DFT results

Crystal; Space group; Case; Functional; Remark; Result
AlCo2Si2; P-3m1; -; RPA@PBEsol; doubtful: it includes the strain energy of another functional's geometry; ΔH_f -0.4 eV atom⁻¹
SSe3SnZn2; Cm; -; PET-OMat-S (machine-learned potential); -; "polycrystalline transverse sound velocity 2.029 km s⁻¹; Debye temperature derived from elastic moduli 226.3 K"
B4Ta2V; Immm; -; r²SCAN+SOC; -; electronic density of states near the Fermi level (within about 0.2 eV) 0.339 states/eV per atom
AlAs2Ga; P3m1; ε_biax = +0.5% in the (0001) plane; r2SCAN meta-GGA; without LO-TO splitting; highest-frequency Γ mode without LO–TO splitting 358 cm⁻¹
Ba2SSe; R-3m; -; DD-RSH-CAM; -; calculated direct band gap 3.701 eV
AlAs3In5P3; P3m1; -; DFT (PBEsol); -; softest optical mode frequency at q = 0 (negative if unstable) 30.53 cm⁻¹
AlCoLiV; F-43m; -; DFT (PBEsol); -; "isotropic shear modulus μ (Hill approximation) 97.10 GPa; E_Hill 240.0 GPa; elastic tensor component C11 258.0 GPa; elastic tensor component C12 98.04 GPa; elastic tensor component C44 110.5 GPa"
AgCl6GeTl; P312; -; r2SCAN meta-GGA; without LO-TO splitting; highest-frequency Γ mode without LO–TO splitting 296 cm⁻¹